Simulation summary

## ZnTe (space group F-43m) doped with Cu to 1.1×10²¹ cm⁻³ (6.25% substitution of Zn), periodic dopant array, charge state q = 0, cell fixed to the undoped r2SCAN+rVV10 lattice, no SOC
r2SCAN results
remark: not checked against measurements
unfolded spectral weight at the Fermi level: 67 %
Cu character of the band at the Fermi surface: 19 %
projected weight of the undoped band on the atom to be replaced, at the Fermi surface: 1.1 %

## transition state of the gas-phase ligand exchange MoH2Cp2 + SiCl4 → MoHCp2Cl + SiHCl3, via the spin-singlet route
ωB97X-D3(BJ) results
magnitude of the imaginary vibrational frequency: 243 cm^-1
net charge of the first reactant fragment from Hirshfeld population analysis: 0.54 e

## amorphous In-Zn oxide (In:Zn = 5:1), O atom (bonded to 3 In; 2.33 Å from the defect) at an O vacancy with one H 2.8 Å away (charge -1; as H on metal; the missing O was bonded to 3 In; the metals nearest to the vacant site are In at 1.5 Å, In at 1.9 Å, In at 2.3 Å, In at 2.8 Å and In at 3.4 Å)
HSE06 on r2SCAN geometries results
remark: such values missed their lab check; a learned potential made the glass; metals trap two of the electrons, and in HSE06 such forms are almost never as stable as charge +1
C_Q (e²qQ/h) of ¹⁷O: 5.66 MHz

## a-SiO2 surface at a coverage of 4.1 OH/nm², band of the symmetric Si-C stretch of CH3 bonded to Si (mixed with the motion of the slab's own bonds; one mode per cell) at the reacting site after the step O-H* + SiMe3(OEt) → O-SiMe2(OEt)* + CH4, lateral cell size 1.5 nm²
r2SCAN+rVV10 results
remark: not checked against measurements; one small patch, and a learned potential made the glass; the product may have lower forms; less sure, as it couples to atoms that were held
IR band intensity per simulation cell (electric field along the surface normal): 0.1 km/mol

## dissociation of acac* to CH3C(O)CHC(CH2)O* + H* on the Ni2Al3(10-11) surface with Al termination, acac: acetylacetonate
harmonic transition-state theory on optB88-vdW//rev-vdW-DF2 results
remark: the same calculation in rev-vdW-DF2 missed its lab check on barriers
lg(k_fwd/s⁻¹) at 200 °C: 5.7
lg(k_fwd/s⁻¹) at 300 °C: 6.9
lg(k_fwd/s⁻¹) at 400 °C: 7.7
common logarithm of the rate constant of the back reaction in s⁻¹ per site, at 300 °C and unit coverages: 0.3

## Co at the coincidence interface of Mo(110) with two sheets of graphene, area per solute 1.12 nm², commensurate at 16:22 surface cells, twist angle of 6.2°, in-plane strains of -0.1% and -2.6% in the graphene
rev-vdW-DF2 results
remark: the same calculation in r2SCAN missed its lab check; an idealized interface, with no sites tried inside the graphene
change in ideal cleavage energy per impurity atom with the impurity staying on graphene (Rice–Wang, negative if weakening): 4.16 eV

## TS for the homogeneous vapor-phase exchange of ligands that converts ReCl5 and SiH2Cl2 into ReHCl4 and SiHCl3, S = 1 pathway
ωB97X-D3(BJ) results
breaking rhenium–chlorine bond distance: 2.46 Å
breaking-bond Re-Cl MBO: 0.56
breaking silicon–hydrogen bond distance: 1.82 Å
breaking-bond Si-H MBO: 0.29
distance between the Re and H atoms of the bond being made: 1.70 Å
Mayer bond index for the forming Re-H bond: 0.61

## an O vacancy near the interface of Al2O3 on In-terminated InAs(001), 3.2 Å into the amorphous Al2O3 from interface 2, the lower cation-terminated (001) face of InAs against Al2O3, at a site bonded to 3 Al
HSE06 results
remark: one site in one model; one charge is only metastable; a nearby site is lower; a lower state of another sort isn't counted; this method missed its lab check
Fermi level position above the InAs VBM where the stable charge state changes between +1 and 0: 0.64 eV
thermodynamic transition level (+1/0), energy below the conduction band edge of InAs: -0.40 eV
Et − Ev (+1/0), a-Al2O3: 2.62 eV
Ec − E(+1/0), amorphous Al2O3: 2.82 eV

## amorphous ternary oxide containing gallium and zinc in a mole ratio of 2 to 1, O atom (bonded to 1 Ga and 2 Zn; 2.84 Å from the defect) at an O vacancy holding one H (charge +1; as H on metal; the missing O was bonded to 2 Ga and 1 Zn; nearest metals Ga at 1.9 Å, Zn at 2.0 Å, Ga at 2.5 Å, Ga at 2.5 Å and Zn at 3.5 Å)
r2SCAN results
remark: such values missed their lab check; a learned potential made the glass; includes a lasting rearrangement of the glass
C_Q (e²qQ/h) of ¹⁷O: -3.96 MHz
quadrupolar asymmetry: 0.86

## MoO2(acac)2 adsorbed on Mo(110) precovered with 1.7 acac per nm², 1.75 nm² cell, acac: acetylacetonate
rev-vdW-DF2 results
remark: the search may have missed a lower arrangement of the layer
total net Bader charge summed over the adsorbate atoms: -2.48 e
change in work function due to adsorption: -0.42 eV
top harmonic vibrational frequency of the adsorbed species: 3108 cm^-1

## TS1 structure on the aqueous-phase pathway for Si–O scission of Si(OH)2F-OSi(OH)3 (a molecular model of SiO2) by the HF2⁻ anion, 2 further explicit waters, etchant at 1 mol/L, associative path; at this point: Si-F forms
B3LYP-D4/C-PCM results
Si–O(leaving group) distance: 1.626 Å
magnitude of the imaginary vibrational frequency: 178 cm^-1
internuclear distance of the nascent Si–F bond: 2.264 Å
attack angle relative to the bond to the leaving group: 84 deg

## polar orthorhombic (Pca21) Hf0.5Zr0.5O2 with Sr on 3.12% of the cation sites and compensating vacancies on 1.56% of the O sites, (001) film at +1% biaxial strain, one quasi-random Zr16Hf15SrO63 cell, uniform polarization reversal with the polar and spacer layers swapping roles
LDA results
remark: not checked against measurements
activation barrier for ferroelectric switching: 39.5 meV per formula unit
energy difference between the reversed and initial states at fixed dopant positions: 18.5 meV per formula unit
switched charge density along c divided by two (Ps): 49.2 μC/cm²